At the r2SCAN meta-GGA level, an In atom (bonded to 5 O; 2.46 Å from the defect) at an O vacancy (charge 0; the missing O was bonded to 3 In and 1 Ga; nearest metals Ga at 1.5 Å, In at 2.0 Å, In at 2.4 Å, In at 2.5 Å and Ga at 3.5 Å) in a-In-Ga-O (cation ratio In:Ga = 1:1) (remark: such values missed their lab check, which had only other elements; a learned potential made the glass) shows a quadrupole coupling constant C_Q of ¹¹⁵In of -323 MHz and an asymmetry ηQ of the quadrupole coupling tensor of 0.76.

At the binary-encounter-Bethe (BEB) theory on G0W0 levels//ωB97X-D3(BJ) level, gaseous MoBr2 (name: molybdenum dibromide) (remark: not checked against measurements) shows a total ionization cross section at an incident electron energy of 10 eV of 0.222 Å², a total ionization cross section at an incident electron energy of 12 eV of 1.28 Å², a total ionization cross section at an incident electron energy of 15 eV of 4.07 Å², a total ionization cross section at an incident electron energy of 20 eV of 7.73 Å², a total ionization cross section at an incident electron energy of 30 eV of 11.8 Å² and a total ionization cross section at an incident electron energy of 50 eV of 14.4 Å².